Simulation summary

When LaScP [No. 139] is calculated with GGA-PBEsol, the E_f is -1.09 eV atom⁻¹.
We ran rev-vdW-DF2 on orthorhombic molybdenum monoboride and found that its average DOS within approximately ±0.2 eV of the Fermi level is 0.453 states/eV per atom and its Fermi velocity averaged over the Fermi surface is 5.859 10⁵ m/s.
When BeSiSb2 [No. 122] is calculated with GGA-PBEsol (remark: without LO-TO splitting), the top zone-centre optical mode is 509 cm-1.
We ran HSE06+BSE on LiAl2NbO6 [No. 146] and found that its ground-state direct-exciton binding energy is 1.134 eV, its lowest optically allowed excitonic transition energy is 4.183 eV and its BSE refractive index at 589 nm is 2.109.
When Pb6SSe4Te [No. 156] is calculated with r²SCAN, the E_f is -0.65 eV atom⁻¹.
We ran LAK on cobalt digermanide [No. 225] (remark: doubtful: it includes the strain energy of another functional's geometry) and found that its E_f is 0.16 eV atom⁻¹.
When 4H-zinc sulfide [No. 186] (uniaxial strain ε = +1.6% along [0001]) is calculated with r²SCAN, the a-axis lattice constant is 3.793 Å, the cell parameter along the c axis is 12.66 Å, the density ρ is 4.102 g/cm3, the average distance from each atom to its closest neighbor is 2.337 Å, the smallest first-neighbour distance of zinc is 2.336 Å and the first-shell Zn bond distance (max.) is 2.353 Å. Experiment gives unstrained ZnS (4H, P63mc) a = 3.814, c = 12.46 Å. Experiment gives unstrained ZnS (phase not stated) a density of 4 g/cm³.
When LiNaSO4 [No. 82] is calculated with DD-RSH-CAM, the computed lowest direct band-gap energy E_dir is 11.37 eV.
We ran PET-OMAD-S (machine-learned potential) on Zn5Se4Te [R3m] and found that its isotropic shear modulus μ (Hill approximation) is 26.13 GPa, its isotropic Young's modulus in the Voigt–Reuss–Hill (VRH) scheme is 68.21 GPa, its second-order elastic constant C11 is 99.27 GPa, its second-order elastic constant C12 is 40.62 GPa, its second-order elastic constant C13 is 34.37 GPa and its second-order elastic constant C33 is 108.2 GPa.
We ran LDA on 27R-SiC [R3m] (+0.8% biaxial strain in the (0001) plane) and found that its computed lowest direct band-gap energy E_dir is 3.128 eV. As measured, unstrained SiC (cubic, F-43m) has a smallest direct gap of 6.0 eV (300 K).
When CaAuB [No. 187] is calculated with LDA, the V/N is 17.3 Å3/atom.
We ran HSE on Ba4Te3Se [No. 221] and found that its computed lowest direct band-gap energy E_dir is 2.415 eV.
When YGaSe3 [No. 160] is calculated with rev-vdW-DF2, the E_f is -1.23 eV atom⁻¹.
When NbPd2 [No. 63] (fixed NbNi2 cell) is calculated with rSCAN, the average DOS within approximately ±0.2 eV of the Fermi level is 0.675 states/eV per atom.
We ran rSCAN on Cs2LiBiCl6 [Fm-3m] (on the lattice of Cs2LiYCl6) and found that its computed bandgap energy is 4.00 eV.
We ran PET-MAD-S 1.6 (machine-learned potential) on W2SO5 [No. 99] (remark: doubtful: the cell and its end members may not have kept one structure) and found that its excess enthalpy over a mechanical mixture of P4/nmm WO3 and P4/nmm WS3 is -4.769 meV atom⁻¹.
We ran RPA@r2SCAN on IrNiGe4 [No. 123] and found that its E_f is -0.13 eV atom⁻¹.
When ZrAl2Si2 [No. 164] is calculated with GGA-PBEsol, the E_f is -0.26 eV atom⁻¹.
When Cs2AgIrCl6 [No. 164] is calculated with r²SCAN (remark: without LO-TO splitting), the top zone-centre optical mode is 305 cm-1.
We ran r²SCAN on BaMg2AgZn [I4mm] and found that its room-temperature resistivity is 22.9 μΩ-cm.
When Sc3Bi2 [No. 166] is calculated with r²SCAN (remark: without LO-TO splitting), the top zone-centre optical mode is 257 cm-1.
We ran r²SCAN on InAl3P3Bi [No. 156] (at 3 GPa) and found that its a-axis lattice constant is 4.026 Å, its cell parameter along the c axis is 13.35 Å, its density ρ is 4.411 g/cm3, its average distance from each atom to its closest neighbor is 2.416 Å, its smallest first-neighbour distance of bismuth is 2.599 Å and its first-shell Bi bond distance (max.) is 2.682 Å.
We ran r2SCAN+rVV10 on RuAu3 [Pm-3m] and found that its V/N is 16.3 Å3/atom.
When BeZn3S4 [No. 156] is calculated with GGA-PBEsol, the V/N is 18.0 Å3/atom.
We ran MS-PBEl on SnPtS4 [P3m1] (1 + 1 superlattice) and found that its hole effective mass (harmonic mean over directions) is 1.139 m_e.
We ran r2SCAN+D3(BJ) on C2Cl4S2 [P21/c] (at 6 GPa) and found that its lowest zone-centre optic mode frequency (negative when imaginary) is 66.49 cm-1.
We ran r²SCAN on BaMgAsH [No. 129] (remark: without LO-TO splitting) and found that its top zone-centre optical mode is 826 cm-1.
When Cs2KLa3Te6 [No. 12] is calculated with HISS, the computed lowest direct band-gap energy E_dir is 2.816 eV.
When Ti3IrRh2 [No. 123] is calculated with PET-OMat-S (machine-learned potential), the lowest zone-centre optic mode frequency (negative when imaginary) is 60.74 cm-1.
When YWB4 [No. 191] is calculated with r²SCAN, the ρλ along the c-axis is 14.03 10⁻¹⁶ Ω m².
When MgCd2ZnSSe3 [No. 6] is calculated with HSE (remark: without LO-TO splitting), the top zone-centre optical mode is 303 cm-1.
We ran GGA-PBEsol on TaAl2 [No. 129] and found that its average DOS within approximately ±0.2 eV of the Fermi level is 0.853 states/eV per atom, its isotropically averaged Drude plasma energy is 4.725 eV, its in-plane Drude plasma frequency is 5.000 eV, its intraband plasma energy for polarisation parallel to the c axis is 4.120 eV, its directionally averaged resistivity–mean free path product is 9.815 10⁻¹⁶ Ω m² and its (ρλ)_ab is 8.650 10⁻¹⁶ Ω m².